Task: estimate the DFT (r2SCAN) result for an O vacancy with added S near the interface of amorphous SiO2 on amorphous InGaZnO4 (5.6 Å into the amorphous SiO2 from interface 1) (remark: one site in one model; a lower state of another sort isn't counted; includes a wider rearrangement of the stack; not checked against measurements).
Answer: binding energy (positive if bound) relative to a free S atom (charge +2 before and after) 1.41 eV and binding energy (positive if bound) relative to a free S atom (Fermi level at the VBM of amorphous InGaZnO4) 1.41 eV

Q: What does DFT (r2SCAN) give for a Si dangling bond (backed by two Si and one O) with added S near the interface of HfO2/SiO2 on Si(001) (0.5 Å into the Si from interface 4, the lower (001) face of Si against SiO2) (remark: one site in one model; the site was built around H, so may be tight; a lower structure may be missing; the passivant also bonds to other atoms; its rebonding leaves an atom further out short of a bond; not checked against measurements)?
A: The binding energy (positive if bound) relative to a free S atom (charge 0 before and after) is 4.15 eV and the binding energy (positive if bound) relative to a free S atom (Fermi level at the VBM of Si) is 4.15 eV.

Q: What does HISS give for near-interfacial V_O defect with one S atom added, a-Al₂O₃ on a-InGaZnO₄ (0.6 Å into the a-Al₂O₃ from interface 1) (remark: one site in one model; a lower structure may be missing; the passivant doesn't stay bonded at the defect; includes a wider rearrangement of the stack; an unsure charge correction; its depth differs with its charge; not checked against measurements)?
A: The binding energy (positive if bound) relative to a free S atom (Fermi level at the VBM of amorphous InGaZnO4) is 8.72 eV.

Q: What does DFT (r2SCAN) give for a dangling bond on a Si atom bonded to three N, with S added, near the interface of Si₃N₄ on the polar orientations of GaN (1.0 Å inside the a-Si₃N₄ layer, measured from interface 2 with the N-face (0001̄) of GaN) (remark: one site in one model; the site was built around H, so may be tight; a lower structure may be missing; the passivant also bonds to other atoms; not checked against measurements)?
A: The binding energy (positive if bound) relative to a free S atom (charge -1 before and after) is 4.82 eV and the binding energy (positive if bound) relative to a free S atom (Fermi level at the CBM of GaN) is 4.46 eV.